formula, symmetry, system, theory, remark, result
rhombohedral In7N2P5, R3m, -, SevenNet-l3i5 (machine-learned potential), without LO-TO splitting, maximum zone-center phonon frequency (no LO-TO splitting) 490 1/cm
tetragonal Sr2MgCrO6 (strontium magnesium chromium oxide), I4/m, -, PBE0-1/3, -, calculated band-gap energy 2.80 eV
cubic Mg-Li-Cu-Zn compound MgLiCuZn, F-43m, -, GGA-PBEsol, -, density of states within about 0.2 eV of the Fermi energy 0.307 states/eV per atom; average Fermi velocity 10.83 10⁵ m/s; G_H 17.48 GPa; modulus of elasticity (Hill average) 47.46 GPa; elastic modulus C11 58.95 GPa; elastic modulus C12 54.07 GPa
Mn3Pt, Pm-3m, "+3% biaxial strain in the (110) plane, other dimensions held", r²SCAN, -, total magnetic moment per atom 2.88 Bohr magnetons per atom
trigonal LaZrBiO6 (lanthanum zirconium bismuth oxide), P312, -, GGA-PBEsol, -, average volume per atom 15.1 Å3/atom
rhombohedral B2Ba2O6Sr, R-3m, -, TASK, -, electron band mass 0.63 m_0
tetragonal Rh-Cu-Ga compound RhCu2Ga, P4/mmm, -, r²SCAN, -, average volume per atom 12.6 Å3/atom
MgCu2ZnGa2, P-3m1, on the lattice of MgIr2ZnGa2, r2SCAN+SOC, -, density of states within about 0.2 eV of the Fermi energy 0.250 states/eV per atom
GeSi7, P3m1, -0.5% biaxial strain in the (10-10) plane, PET-OMAD-S (machine-learned potential), -, E_strain 0.540 meV per atom; average of the two in-plane principal stresses (tension taken as positive) -0.873 GPa
tetragonal ClCs4I4Tl, I4, under uniaxial strain of -0.8% in the [100] direction, PET-OMAD-S (machine-learned potential), -, lowest zone-centre optic mode frequency (negative when imaginary) 19.34 1/cm
CuSCO3F3, R-3, -, r2SCAN+D3(BJ), -, D_calc 3.195 g/cm3; mean nearest-neighbor separation 1.490 Å; lattice parameter along the a axis 4.876 Å; unit-cell parameter c 32.21 Å; mean interatomic distance between copper and its 6 nearest neighbouring atoms 2.248 Å
trigonal I6Na2Te, P-31m, -, r2SCAN+D3(BJ), -, formation energy per atom -0.98 eV/atom
rhombohedral Zn2In3GaO8 (zinc indium gallium oxide), R-3m, -, GGA-PBEsol, -, G_H 64.05 GPa; modulus of elasticity (Hill average) 168.9 GPa; elastic modulus C11 247.0 GPa; elastic modulus C12 114.3 GPa; elastic modulus C13 103.3 GPa
rhombohedral Pb4SSe2Te, R3m, P = 3 GPa, HSE, -, volumetric strain -5.221 %
monoclinic SrTa2O6 (strontium tantalum oxide), C2/m, "+1.2% shear, axes [100] and [010]", GGA-PBEsol, -, E_strain 0.301 meV per atom; stress in shear 0.552 GPa
chalcopyrite CdSnP2, I-42d, +3% shear strain between [110] and [001], HSE, without LO-TO splitting, maximum zone-center phonon frequency (no LO-TO splitting) 354 1/cm